Crystal; System; Method; Remark; Result
O/HfSi(210) (atomic adlayer, Si-terminated substrate, b < c < a); simulation cell of 1.07 nm² in the surface plane; optB88-vdW//rev-vdW-DF2; not checked against measurements; "average formation energy per adsorbed species at 13.1 per square nanometre, relative to O2 in the gas phase -4.06 eV; average formation energy per adsorbed species at 15.0 per square nanometre, relative to O2 in the gas phase -4.03 eV"
CH3C-covered Si-terminated TaSi2(10-12); simulation cell of 1.53 nm² in the surface plane; r2SCAN+rVV10//rev-vdW-DF2; not checked against measurements; "average formation energy per adsorbate with respect to CH4 and H2 gases, 0.7 adsorbates/nm² 1.49 eV; average formation energy per adsorbate with respect to CH4 and H2 gases, 2.6 adsorbates/nm² 1.54 eV; average formation energy per adsorbate with respect to CH4 and H2 gases, 3.9 adsorbates/nm² 1.66 eV; average formation energy per adsorbate with respect to CH4 and H2 gases, 4.6 adsorbates/nm² 1.79 eV; average formation energy per adsorbate with respect to CH4 and H2 gases, 6.5 adsorbates/nm² 2.01 eV; average formation energy per adsorbate with respect to CH4 and H2 gases, 9.2 adsorbates/nm² 2.32 eV"
Al(CH3) overlayer on Rh(211); simulation cell of 1.07 nm² in the surface plane; r2SCAN+rVV10//rev-vdW-DF2; "not checked against measurements; the slab's lower magnetic state isn't used"; "average formation energy per adsorbed species at 10.3 per square nanometre, referred to solid aluminum and the gases CH4 and H2 -1.45 eV; average formation energy per adsorbed species at 11.2 per square nanometre, referred to solid aluminum and the gases CH4 and H2 -1.28 eV"
atomic C adlayer on Ni/Si-terminated NiSi(111); simulation cell of 1.16 nm² in the surface plane; rev-vdW-DF2; not checked against measurements; "average formation energy per adsorbate with respect to CH4 and H2 gases, 0.9 adsorbates/nm² 1.96 eV; average formation energy per adsorbate with respect to CH4 and H2 gases, 5.2 adsorbates/nm² 1.97 eV"
Al(CH3)-covered Al-terminated Al3Ta(110); simulation cell of 1.4 nm² in the surface plane; r2SCAN+rVV10//rev-vdW-DF2; not checked against measurements; "average formation energy per adsorbed species at 0.7 per square nanometre, referred to solid aluminum and the gases CH4 and H2 0.68 eV; average formation energy per adsorbed species at 5.7 per square nanometre, referred to solid aluminum and the gases CH4 and H2 0.24 eV; average formation energy per adsorbed species at 8.6 per square nanometre, referred to solid aluminum and the gases CH4 and H2 0.22 eV; average formation energy per adsorbed species at 9.3 per square nanometre, referred to solid aluminum and the gases CH4 and H2 0.30 eV; average formation energy per adsorbed species at 10.0 per square nanometre, referred to solid aluminum and the gases CH4 and H2 0.39 eV; average formation energy per adsorbed species at 11.5 per square nanometre, referred to solid aluminum and the gases CH4 and H2 0.60 eV"
adlayer of RuCp on Ru(10-15); simulation cell of 1.35 nm² in the surface plane; rev-vdW-DF2; "not checked against measurements; a forced packing, past saturation"; average formation energy per adsorbed species at 5.2 per square nanometre, referred to solid ruthenium and the gases CH4 and H2 5.49 eV
adlayer of EtCp on Co/Si-terminated CoSi(100); simulation cell of 1.17 nm² in the surface plane; rev-vdW-DF2; not checked against measurements; "average formation energy per adsorbate with respect to CH4 and H2 gases, 0.9 adsorbates/nm² 5.58 eV; average formation energy per adsorbate with respect to CH4 and H2 gases, 1.7 adsorbates/nm² 5.59 eV; average formation energy per adsorbate with respect to CH4 and H2 gases, 2.6 adsorbates/nm² 5.99 eV; average formation energy per adsorbate with respect to CH4 and H2 gases, 3.4 adsorbates/nm² 6.17 eV; average formation energy per adsorbate with respect to CH4 and H2 gases, 4.3 adsorbates/nm² 6.55 eV; average formation energy per adsorbate with respect to CH4 and H2 gases, 5.1 adsorbates/nm² 6.87 eV"
δ-Ni2Si(100) (axes b < a < c), Ni-terminated, with an atomic C adlayer; simulation cell of 1.05 nm² in the surface plane; RPBE//rev-vdW-DF2; "not checked against measurements; the surface itself rearranges"; "average formation energy per adsorbate with respect to CH4 and H2 gases, 3.8 adsorbates/nm² 2.92 eV; average formation energy per adsorbate with respect to CH4 and H2 gases, 5.7 adsorbates/nm² 3.04 eV"
an adlayer of atomic N on Al-terminated Al3Ti(110); 1.4 nm² cell; r2SCAN+rVV10//rev-vdW-DF2; "not checked against measurements; lies above a mixture of thinner and denser layers in rev-vdW-DF2"; "average formation energy per adsorbed species at 2.1 per square nanometre, relative to N2 in the gas phase -1.45 eV; average formation energy per adsorbed species at 4.3 per square nanometre, relative to N2 in the gas phase -1.36 eV"
SiCl adsorbed on Si-terminated tetragonal WSi2(112); simulation cell of 1.24 nm² in the surface plane; RPBE//rev-vdW-DF2; "not checked against measurements; the surface itself rearranges"; "coverage-dependent average formation energy per adsorbate, θ = 6.4 nm⁻², relative to SiH4, HCl and H2 in the gas phase -0.65 eV; coverage-dependent average formation energy per adsorbate, θ = 10.5 nm⁻², relative to SiH4, HCl and H2 in the gas phase -0.27 eV"
an adlayer of CN on Si-terminated Mo5Si3(110); 1.01 nm² cell; RPBE//rev-vdW-DF2; "not checked against measurements; the surface itself rearranges"; "coverage-dependent average formation energy per adsorbate, θ = 9.9 nm⁻², relative to CH4, NH3 and H2 in the gas phase 3.31 eV; coverage-dependent average formation energy per adsorbate, θ = 10.9 nm⁻², relative to CH4, NH3 and H2 in the gas phase 3.48 eV"
atomic I adlayer on the Si-terminated ZrSi2(021) surface (c < a < b); simulation cell of 0.92 nm² in the surface plane; rev-vdW-DF2; "not checked against measurements; the surface itself rearranges; at best metastable in rev-vdW-DF2"; average formation energy per adsorbed species at 7.6 per square nanometre, relative to I2 in the gas phase -1.28 eV
an adlayer of CH2CHCH2 on Si-terminated PtSi(011) (axes b < a < c); 1.58 nm² cell; r2SCAN+rVV10//rev-vdW-DF2; not checked against measurements; "average formation energy per adsorbate with respect to CH4 and H2 gases, 0.6 adsorbates/nm² 1.74 eV; average formation energy per adsorbate with respect to CH4 and H2 gases, 1.9 adsorbates/nm² 1.77 eV; average formation energy per adsorbate with respect to CH4 and H2 gases, 2.5 adsorbates/nm² 1.80 eV; average formation energy per adsorbate with respect to CH4 and H2 gases, 3.2 adsorbates/nm² 1.99 eV; average formation energy per adsorbate with respect to CH4 and H2 gases, 3.8 adsorbates/nm² 2.11 eV; average formation energy per adsorbate with respect to CH4 and H2 gases, 5.1 adsorbates/nm² 2.27 eV"
adlayer of MeCp on Al/Sc-terminated Al3Sc(111); simulation cell of 1.16 nm² in the surface plane; rev-vdW-DF2; "not checked against measurements; a forced packing, past saturation"; average formation energy per adsorbate with respect to CH4 and H2 gases, 4.3 adsorbates/nm² 6.02 eV
adlayer of Cp on Si-terminated tetragonal MoSi2(112); simulation cell of 1.65 nm² in the surface plane; rev-vdW-DF2; "not checked against measurements; the surface itself rearranges"; average formation energy per adsorbate with respect to CH4 and H2 gases, 5.4 adsorbates/nm² 5.81 eV
layer of C adatoms on the N-terminated ε-TaN(10-11) surface; simulation cell of 1.12 nm² in the surface plane; optB88-vdW//rev-vdW-DF2; "not checked against measurements; the surface itself rearranges; lies above a mixture of thinner and denser layers in rev-vdW-DF2"; average formation energy per adsorbate with respect to CH4 and H2 gases, 7.1 adsorbates/nm² 2.77 eV